Computed values

the aqueous cleavage of the B-O bond of B(OH)2-OSi(OH)3 (a cluster model of borosilicate glass) by HF (3 further explicit waters, etchant at 1 mol/L, associative path) was studied in r2SCAN-D4/SMD//B3LYP-D4 (remark: this method missed its lab check), where its maximum Gibbs energy rise from the reactants or any minimum to a later transition state at 25 °C equals 41.0 kJ/mol and its decadic logarithm of the Eyring–Polanyi rate per bond in s⁻¹ at 25 °C with etchant at 1 mol dm⁻³ equals 5.6.

The band of the scissor of NH2 bonded to Hf (one mode per cell) at the reacting site after the step O-HfCl3* + NH3 → O-HfCl2(NH2)* + HCl (earlier: HfCl4 binds at O-H and loses Cl as HCl) on α-cristobalite SiO2(101) with 4.9 single silanols per nm² (1.6 nm² cell) was studied in DFT-PBEsol (remark: not checked against measurements; the product may have lower forms; rough, from few k-points), where its infrared band strength per cell, summed over the two in-plane axes equals 47 km/mol.

Within r2SCAN ΔSCF on HSE06+D3(BJ) geometries, an O atom (bonded to 4 Hf at 2.09 to 2.44 Å; 3.0 Å into the amorphous HfO2 from the interface) in a stack of amorphous HfO2 on monolayer WSe2 (remark: atoms' shifts narrowly missed their lab check; one small model of the interface) is found to have a ΔE$_B$(O 1s) referenced to the average line position inside the a-HfO$_2$ layer of -0.15 eV.

Within r2SCAN+rVV10, tetragonal (P42/nmc) ZrO2 with Y on 12.5% of the cation sites and compensating vacancies on 3.12% of the O sites, with the dopants filling adjacent cation planes in turn, normal to the polar phase's c axis (stress-free, Zr28Y4O62 cell) (remark: the tetragonal cell is distorted, and is tetragonal only on average; the cell is held, and may deform if free; the atoms moved further after the cell was relaxed, which leaves some stress) is found to have a mean BEC of Y of 4.01 e, a mean BEC of Zr of 5.37 e and a mean BEC of O of -2.68 e.

Within LAK on r2SCAN geometries, an O atom (bonded to 1 In and 2 Ga at 1.84 to 2.30 Å) in indium gallium oxide (amorphous, 1 In per 5 Ga) (quenched structure 1, no defects) (remark: such values missed their lab check; a learned potential made the glass) is found to have a ¹⁷O QCC (C_Q) of 4.17 MHz.

the reaction Ru(dmbd)(CO)3* → Ru(CO)3* + dmbd* on Ru(0001) precovered with 7.5 O per nm² (1.59 nm² cell, dmbd: 2,3-dimethylbutadiene) was studied in harmonic transition-state theory on RPBE//rev-vdW-DF2 (remark: an adsorbed state may be short-lived; a lower path may have been missed; only an estimate, as no saddle converged; may be too fast, as any rise to the separated fragments isn't counted; the reactant is unbound in this method, so this means little), where its base-10 logarithm of the forward reaction rate constant in s⁻¹ at 200 °C equals 9.4, its base-10 logarithm of the forward reaction rate constant in s⁻¹ at 300 °C equals 10.5 and its base-10 logarithm of the forward reaction rate constant in s⁻¹ at 400 °C equals 11.2.

interstitial O in a stack of monoclinic HfO2(010) between TiN(001) electrodes with 3.7 more O per nm² (2.0 Å from the electrode's outer plane at interface 2, 9.4×10¹³ per cm²) was studied in DFT-PBEsol (remark: one site in one model), where its defect-induced gain in Bader electrons of the electrode equals -0.95 and its Q$_{Bader}$(O) equals -1.25 e.

the Σ37 (750)[001] symmetric tilt grain boundary in fcc Al was studied in RPBE (remark: the same calculation in r2SCAN missed its lab check), where its excess energy of the grain boundary per unit area equals 0.439 J m-2.

an interstitial O atom at the 3C-SiC(111)/tetragonal WSi$_2$(110) coincidence interface with Si termination on the SiC side (1 solute per 0.71 nm², 4:9 surface unit cell match, twist angle 0.2°, SiC strain -1.7% and -2.5%) was studied in DFT (r2SCAN) (remark: not checked against measurements; an idealized interface, with no sites tried inside the SiC), where its minimum segregation energy over all sites, referenced to an interstitial site in bulk WSi$_2$ (negative = attractive) equals -4.81 eV.

Within DFT-PBEsol, Ti at the coincidence interface of Mo(001) with TiN(001) (one solute atom per 0.79 nm², matched at 8:9 surface cells, rotated by 45°, TiN strained by -0.7% and -0.7%) (remark: the same calculation in r2SCAN missed its lab check; an idealized interface, with no sites tried inside the TiN) is found to have an effect of solute on work of separation, per solute atom, Rice-Wang (positive = cohesion-enhancing, negative = embrittling), TiN-side fracture surface carrying the solute of 3.66 eV.

the first transition state in the aqueous cleavage of the Si-O bond of Si(OH)3-OH by NH3 (3 further explicit waters, etchant at 1 mol/L, associative path; at this point: Si-N forms) was studied in ωB97M-V/SMD//B3LYP-D4, where its Wiberg bond index of the Si–O bond to the leaving group equals 0.68, its IAO charge on the central Si atom equals 1.90 e, its IAO charge on the leaving O equals -0.94 e and its Wiberg bond index of the forming Si–N bond equals 0.20.

Within HSE06-D3(BJ)//r2SCAN+rVV10, the reaction N-H* + HfCp2Cl2 → N-Hf(C5H5)Cl2* + CpH (with that N pulled off the surface, so that the unit has no bond to the surface; HfCp2Cl2 = dichlorobis(cyclopentadienyl)hafnium) on NH$_2$/NH$_3$-terminated AlN(0001), with NH$_2$ on 3/4 and NH$_3$ on 1/4 of the topmost Al atoms (in-plane cell area 1.00 nm²) (remark: not checked against measurements; a product has no bond to the surface, and might desorb; the polar slab has an unscreened field) is found to have a reaction energy with the products still adsorbed, referenced to the separated reactants of 1.38 eV, a ΔE$_{rxn}$ (separated reactants → separated products) of 1.84 eV and an energy of desorption of the volatile product of 0.46 eV.

Within DFT (r2SCAN), AlN (wurtzite), Mg content 25% and Zr content 25% of cation sites (zero pressure, one Al$_{24}$Mg$_{12}$Zr$_{12}$N$_{48}$ SQS) is found to have a longitudinal acoustic velocity along c (open circuit) of 7.78 km s⁻¹.

Within r2SCAN-D4//ωB97X-D3(BJ), the removal of NH$_2$ from gaseous CoCl$_2$(NH$_2$) to leave CoCl$_2$ (remark: not checked against measurements) is found to have an energy required to break the bond at T = 0 K of 1.93 eV.

polar orthorhombic (Pca21) ZrO$_2$ with Ta on 12.5% of the cation sites and N on 6.25% of the anion sites (0 GPa, Zr$_{28}$Ta$_4$O$_{60}$N$_4$ quasirandom supercell, single configuration, single domain, 1-axis on the long axis, 3-axis on the polarization vector as defined from cubic fluorite) was studied in DFT (r2SCAN) (remark: not checked against measurements), where its piezoelectric stress coefficient e$_{33}$ equals -1.37 C/m², its piezoelectric stress coefficient e$_{31}$ equals -2.42 C/m², its piezoelectric stress coefficient e$_{32}$ equals -2.01 C/m², its piezoelectric stress coefficient e$_{15}$ equals -0.42 C/m² and its piezoelectric stress coefficient e$_{24}$ equals 0.82 C/m².

the 180° domain wall on (010) in polar orthorhombic (Pca21) HfO$_2$ (with the tetragonal pattern reversed and the polar layers in register, which is locally Pbca, strained across the polar axis by 0% along a and +1.5% along b) was studied in HSE06 on r2SCAN+rVV10 geometries (remark: not checked against measurements), where its calculated energy gap (of a single domain, on the supercell's k-mesh) equals 6.09 eV, its calculated energy gap (with the walls, on the supercell's k-mesh) equals 5.99 eV, its ΔE$_v$ (relative to single domain) equals 0.00 eV and its conduction band edge relative to a single domain's equals -0.11 eV.